First-principles data

Within DD-r²SCANH, hexagonal cadmium selenide is found to have a calculated band gap of 1.67 eV. Experiment gives it a band gap of 1.74 eV (hexagonal).
Within HISS, trigonal ZrAgSe2 in P-3m1, no. 164 is found to have a calculated band gap of 0.00 eV.
monoclinic Cd2ZnPt6Rh3 in C2/m, no. 12 was studied in GGA-PBEsol, where its calculated band gap equals 0.00 eV.
tetragonal Sr3AsClBr2 in P4/mmm, no. 123 was studied in HSEsol, where its calculated band gap equals 2.15 eV.
Within HSE12s, rhombohedral Ga3Sc4N7 in R3m, no. 160 is found to have a calculated band gap of 1.85 eV.
Within OFR2, hexagonal GaRhTi in P63/mmc, no. 194 is found to have a calculated band gap of 0.00 eV.
Within WC, MgRh5 in R32 (+2.4% biaxial strain in the (0001) plane) is found to have a calculated band gap of 0.00 eV.
monoclinic ordered Ga0.6Al0.4As0.6P0.4 in Cm, no. 8 (sheared by +2.25% between the [001] and [010] axes) was studied in evGW0@r²SCAN, where its calculated band gap equals 1.91 eV.